Computed values

## amorphous ternary oxide containing indium and gallium in a mole ratio of 1 to 1, O atom (bonded to 2 In and 1 Ga; 2.90 Å from the defect) at interstitial H (charge -1; as H on metal; nearest metals In at 1.8 Å, In at 2.1 Å, Ga at 2.7 Å, In at 3.2 Å and Ga at 3.4 Å)
DFT-r2SCAN results
remark: such values missed their lab check; a learned potential made the glass; usually not the lowest form at this charge; includes a lasting rearrangement of the glass
¹⁷O quadrupole coupling constant (C_Q): 4.87 MHz
quadrupolar asymmetry: 0.52

## initially unpassivated tantalum (110) surface with chlorine adsorbed to an areal density of 3.3 atoms/nm², removal of one surface atom as TaCl3(g), surface unit cell of 0.92 nm²
rev-vdW-DF2//r²SCAN+rVV10 results
remark: not checked against measurements; an upper bound
energy cost of removal at the easiest site found, with any ligands abstracted from the surface: 9.24 eV

## cubic Y2O3 (Ia-3), Si on the Y site, charge 0, spin 1/2, on the Y site with 6 O at a mean 2.28 Å, about C1 symmetry, nucleus: O with 4 Y at 2.21 to 2.30 Å, 4.17 Å from the atom with the most spin
r²SCAN on HSE06 geometries results
remark: this charge is never the stable one; in a test radical the isotropic part was over 25% off the all-electron value
a_iso(¹⁷O): -15.4 MHz
uniaxial hyperfine constant b of the oxygen-17 nucleus (A∥ = a + 2b): -2.84 MHz

## the aqueous cleavage of the Si-Ge bond of SiH2(GeH3)-GeH3 (a cluster model of SiGe) by HF with H3O⁺, 3 further explicit waters, etchant at 1 mol/L, its parts already together, associative path
ωB97M-V/SMD//B3LYP-D4 results
remark: this method missed its lab check; in ωB97M-V/SMD it lies below a neighboring minimum, so is no barrier from that side
free energy at 25 °C of the third activated complex (2 hydrogen transfers) with the separated reactants taken as zero: 119.3 kJ/mol

## reaction CH3OH* → CH3* + OH* on Ru(10-15) precovered with 2.2 tmm per nm², 1.35 nm² cell, tmm: trimethylenemethane
harmonic transition-state theory on RPBE//rev-vdW-DF2 results
remark: the layer rearranges into a lower form than its reference; the layer has a lower arrangement that the search missed; counts from the reactant's rearranged layer; the search may have missed a lower arrangement of the layer
log10 of the forward rate coefficient in s⁻¹ at 200 °C: -3.7
log10 of the forward rate coefficient in s⁻¹ at 300 °C: -0.9
log10 of the forward rate coefficient in s⁻¹ at 400 °C: 1.1

## carbon-doped cubic BN (space group F-43m), 6.25% B-site substitution, 5.3×10²¹ cm⁻³, ordered neutral dopants, r2SCAN lattice parameters of the pristine host, site symmetry 3m, spin-orbit coupling neglected
HSE06 on r²SCAN geometries results
remark: not checked against measurements; the valence band edge is ill-defined
mean energy of the minority-spin C p level in the conduction band (above the valence band edge): 6.27 eV
bottom of the minority-spin C p level in the conduction band (above the valence band edge): 6.03 eV
top of the minority-spin C p level in the conduction band (above the valence band edge): 6.49 eV
filling of the minority-spin C p level in the conduction band: 0.0 %
share on C of the minority-spin C p level in the conduction band: 42 %

## amorphous HfO2 with 6.7 F per nm², O atom (bonded to C) of intact adsorbed CO, coverage 0.84 per nm²
r²SCAN+rVV10 results
remark: one small patch, and a learned potential made the glass; the surface is metastable, as it has a lower form
length of the O–C bond: 1.12 Å
Δz above the uppermost heavy atom of the adsorbate-free surface: 0.9 Å

## aqueous conversion of [Fe(C3H4N2)2(OH)(H2O)3]²⁺ (octahedral, sextet, ligand bound by 2 ring N, protonated at ring N ×2) to [Fe(C3H4N2)2(OH)(H2O)2]²⁺ (trigonal bipyramidal, sextet, ligand bound by 2 ring N, protonated at ring N ×2), balanced by liquid water; ligand, in any protonation state: imidazole
r²SCAN-D4/SMD//B3LYP-D4 with no outer waters results
remark: not checked against measurements
standard free energy change ΔG° at 25 °C: 15.6 kJ/mol

## Al2Sc (Fd-3m), free-standing 1.83 nm thick (100) film, 19 atomic layers, both faces Al-terminated, 300 K, current along the less conductive in-plane <110> axis, by projection on atomic spheres
DFT-r2SCAN results
ballistic conductance projected onto layer 7 from the top (Al), normalised to the total: 1.6 %
ballistic conductance projected onto layer 8 from the top (Sc), normalised to the total: 9.3 %
ballistic conductance projected onto layer 9 from the top (Al), normalised to the total: 1.5 %
ballistic conductance projected onto layer 10 from the top (Sc), normalised to the total: 8.4 %
ballistic conductance projected onto layer 11 from the top (Al), normalised to the total: 1.5 %
ballistic conductance projected onto layer 12 from the top (Sc), normalised to the total: 8.1 %

## otherwise H-saturated 4H-SiC(0001), reaction H(g) + SiH2Cl* → SiH2* + HCl(g) (abstraction by a radical) at a surface Si atom, neighbouring Si site occupied by H, cell area 0.98 nm²
r²SCAN+rVV10 results
remark: this method missed its lab check on barriers
forward reaction barrier from the adsorbed state: 0.31 eV
relative energy of the transition state (zero = separated reactants): 0.29 eV
backward barrier from the adsorbed products: 0.61 eV
overall activation energy, largest rise from any state to a later one, with desorption included: 0.31 eV

## dissociation of adsorbed Si2H6 into adsorbed SiH3SiH2 and H on CH2CHCH2-precovered Ni/Si-terminated NiSi(111) (1.7 CH2CHCH2/nm²), 1.16 nm² surface supercell
RPBE//rev-vdW-DF2 results
remark: an adsorbed state may be short-lived; it may split as it lands; the reactant is unbound in this method, so this means little
reaction barrier measured from the adsorbed reactant: 0.14 eV

## SiH2Cl on Co/Si-terminated CoSi(100) with 0.6 iPr-dad nm⁻² preadsorbed, 1.56 nm² cell, iPr-dad: 1,4-diisopropyl-1,4-diazabutadiene
rev-vdW-DF2 results
remark: this method missed its lab check on clean surfaces; the clean surface's cell may differ in width
shift in adsorption energy vs. the clean surface (positive if weaker): -0.14 eV

## HCOOH* → HCO* + OH* on rhodium(211) with a preadsorbed acac layer of 1.7 acac per nm², 1.78 nm² cell, acac: acetylacetonate
RPBE//rev-vdW-DF2 results
remark: not checked against measurements
energy change of the surface reaction, each species adsorbed on its own: -0.50 eV

## Si3N4/Al0.25Ga0.75N (polar faces), N atom (bonded to 1 H at 1.02 Å, 1 Si at 1.71 Å and 1 Ga at 1.89 Å; 3.9 Å from the defect's centre; 1.2 Å into the amorphous Si3N4 from the interface at the metal face (0001) of Al0.25Ga0.75N) at interstitial H (charge -1; 0.9 Å into the amorphous Si3N4 from the interface at the metal face (0001) of Al0.25Ga0.75N) in a stack
r²SCAN ΔSCF on HSE06 geometries results
remark: atoms' shifts narrowly missed their lab check; one small model of the interface; a bond of the stack has broken; includes this model's interface dipole
shift in the nitrogen 1s core-electron binding energy from its mean inside the pristine Al0.25Ga0.75N: -1.21 eV

## bare amorphous InGaZnO4, band of the antisymmetric Al-C stretch of CH3 bonded to Al (mixed with the skeletal bend at Al bonded to two C and two O; one mode per cell) at the reacting site before the step AlMe2* → AlMe* + Me* (earlier: AlMe3 monomer dissociates at its bond to Me), 1.2 nm² cell
DFT-PBEsol results
remark: not checked against measurements; one small patch, and a learned potential made the glass
infrared intensity per cell for polarization perpendicular to the surface: 1.7 km/mol

## AlHF2 adsorbed on Pt(111)
rev-vdW-DF2 results
remark: this method missed its lab check
energy of adsorption (negative = exothermic): -0.90 eV
formation energy with Al(s), HF(g) and H2(g) as reference states: -3.11 eV

## normal Si-O bond close to the Si(001)/SiO2 interface, 0.7 Å into the amorphous SiO2 from interface 1, total charge 0, reaction: Si-O + NH3 → Si-NH2 + H-O
r²SCAN + harmonic transition-state theory results
remark: one path at one site in one model; the bonds that change differ from those named; more than one step, with one saddle converged; only H's modes are counted, with one too many at the saddle; no tunnelling; not checked against measurements
hydrogen/deuterium rate ratio of the forward reaction at 125 °C: 1.6
hydrogen/deuterium rate ratio of the forward reaction at 400 °C: 1.3
kH/kD for the reverse reaction at 125 °C: 1.4
kH/kD for the reverse reaction at 400 °C: 1.3

## beta-PbF2 (111), reaction Pb* + F* + HCOOH(g) → Pb(HCOO)* + HF(g) at a top Pb atom (originally bonded to 7 F), surface unit cell of 1.35 nm²
rev-vdW-DF2//r²SCAN+rVV10 results
remark: not checked against measurements; may include a rearrangement of the surface
reaction energy of the ligand uptake step: 0.50 eV

## W2C (P-31m), Mg dissolved, chemical potentials bounded by the elemental phases or spontaneous vacancy formation, competing compounds not considered
PBEsol on r²SCAN geometries results
remark: the same calculation in r2SCAN missed its lab check
equilibrium activation energy Q for diffusion via W vacancies in the W-rich limit, measured from its lowest-energy site: 5.04 eV
equilibrium activation energy Q for diffusion via W vacancies in the C-rich limit, measured from its lowest-energy site: 4.94 eV

## a-In–Ga–Zn–O with cation ratio In:Ga:Zn = 2:1:1, O atom (neighbours Ga at 1.87 Å (which has 4 O), Zn at 1.96 Å (4 O), In at 2.21 Å (6 O), In at 2.59 Å (6 O)), defect-free, melt-quenched sample 7, broadened by 1 eV, energy scale aligned to the experimental peak of ZnO
r²SCAN with a full core hole results
remark: such values missed their lab check; a learned potential made the glass
O K-edge XANES onset energy at σ = 0.25 Mb: 532.08 eV
centre of gravity of the oxygen K-edge X-ray absorption spectrum over 528–548 eV: 538.42 eV
1st peak energy in O K-XANES (of 4 peaks): 534.0 eV
energy of the 2nd of 4 maxima in the oxygen K-edge X-ray absorption spectrum: 536.7 eV
O K-edge absorption peak energy (3rd of 4 peaks): 538.6 eV
O K-edge XAS peak position (4th of 4 peaks): 542.9 eV

## excess carbon atom in a-Ti35Al15N50, in one cell, at the highest saddle of the easiest endless path, with nearby atoms N 1.41, N 1.41, Ti 2.08, Ti 2.24, Ti 2.51 Å away, without zero-point energy
RPBE on rescaled r²SCAN geometries results
remark: not checked against measurements; the glass itself settled at a saddle, which makes this unsure; for H in metallic glasses such barriers are mostly above the measured ones; a learned potential made the glass
activation energy for permeation per atom, referenced to carbon in diamond: 2.61 eV

## amorphous In-Ga-Zn oxide (In:Ga:Zn = 1:2:1), O atom (bonded to 1 In and 2 Ga at 1.83 to 2.17 Å), defect-free, quenched sample 7
LAK on r²SCAN geometries results
remark: such values missed their lab check; a learned potential made the glass
¹⁷O quadrupole coupling constant (C_Q): 5.45 MHz

## amorphous SiO2 with 4.1 OH per nm², reaction O-H* + O-SnI3* → (O)2SnI2* + HI (later ligand exchange; following O-H* + SnI4 → O-SnI3* + HI; the grafted Sn is bonded to one O of the surface), 1.45 nm² cell
rev-vdW-DF2//r²SCAN+rVV10 results
remark: not checked against measurements; one patch of a glass that a learned potential made
energy of reaction including desorption of the gaseous product: 1.42 eV
energy change to the adsorbed products, before desorption: 1.08 eV
energy cost of releasing the product molecule from the surface into the gas phase: 0.34 eV

## HF surface species on a Ni2Al3(10-11) slab with aluminum termination
r²SCAN+rVV10//rev-vdW-DF2 results
remark: the same calculation in rev-vdW-DF2 missed its lab check
energy of adsorption (negative = exothermic): -0.45 eV

## the aqueous cleavage of the Sn-N bond of Sn(OH)3-NHSn(OH)3 (a cluster model of the oxidised surface of a nitride of Sn) by HCl, 3 further explicit waters, etchant at 1 mol/L, its parts already together, a path on which the metal first binds the new group
ωB97M-V/SMD//B3LYP-D4 results
remark: this method missed its lab check; the metal has fewer neighbors than in many solids, so may react far more easily than its film; the metal may hold too few waters; ωB97M-V's barriers on metals are below measured ones; forms with a further bridge, which can be much lower, were left out
Gibbs free energy barrier at 25 °C (largest rise from the reactants or any preceding minimum): 71.0 kJ/mol
log10 of the pseudo-first-order Eyring rate constant per bond in s⁻¹ at 25 °C and 1 mol/L preassociated etchant: 0.4

## isolated F adatom on a 1T-PtS2 monolayer
HSE06+D3(BJ)//r²SCAN+rVV10 results
remark: not checked against measurements
adsorption energy relative to the free atom (negative = bound): -1.546 eV

## the gas-phase dissociative ionization e⁻ + SiMe3(nBu) → SiMe3⁺ + nBu + 2 e⁻
CCSD(T)//ωB97X-D3(BJ) results
remark: not checked against measurements
thermochemical onset at 0 K: 10.09 eV

## amorphous Ga-Zn oxide (Ga:Zn = 1:5), Zn atom (bonded to 5 O and 1 H; to 5 O without the defect; 1.71 Å from the defect) at interstitial H (charge -1; as H on metal; nearest metals Zn at 1.6 Å, Zn at 1.7 Å, Zn at 2.7 Å, Zn at 2.9 Å and Zn at 3.0 Å)
HSE06 on r²SCAN geometries results
remark: such values missed their lab check; a learned potential made the glass; usually not the lowest form at this charge; includes a lasting rearrangement of the glass
C_Q(⁶⁷Zn): -12.5 MHz

## P21/c monoclinic phase of Hf0.25Zr0.75O2 with Mg dopants at 6.25% of cation sites and charge-neutralizing O vacancies at 3.12% of sites, fully relaxed, single Zr23Hf7Mg2O62 SQS
DFT (LDA) results
remark: not checked against measurements
calculated E_gap (counting any defect levels): 3.54 eV

## silyl-transfer reaction IrCl3 + SiH2Cl2 → Ir(SiHCl2)Cl2 + HCl in the gas phase
transition-state theory with Eckart tunneling on PW6B95-D3(BJ)//ωB97X-D3(BJ) results
remark: not checked against measurements; overstated, as the saddle lies below the reactants; strong spin-orbit coupling is left out
log10 of the high-pressure-limit rate constant (cm³ molecule⁻¹ s⁻¹) at 100 °C: -9.6
log10 of the high-pressure-limit rate constant (cm³ molecule⁻¹ s⁻¹) at 200 °C: -9.7
log10 of the high-pressure-limit rate constant (cm³ molecule⁻¹ s⁻¹) at 300 °C: -10.3
log10 of the high-pressure-limit rate constant (cm³ molecule⁻¹ s⁻¹) at 400 °C: -10.8

## a-In–Ga–Zn–O with cation ratio In:Ga:Zn = 10:1:1, In atom (bonded to 5 O at 2.07 to 2.27 Å), non-defective cell, melt-quench realization 7
r²SCAN with semicore states results
remark: such values missed their lab check, which had only other elements; a learned potential made the glass
indium-115 quadrupolar coupling C_Q: 180 MHz

## Ti_4/β-Si3N4(10-10) with surface NH2 and NH densities of 4.5 and 4.5 nm⁻², respectively, no chemical reaction with the support
rev-vdW-DF2 results
remark: the same calculation in r2SCAN+rVV10 missed its lab check; may include a change of the surface itself; rests on an intact structure that is metastable against reacting with the surface; the flat form isn't level
relative energy of the upright or heaped isomer with respect to the flat-lying isomer: -0.09 eV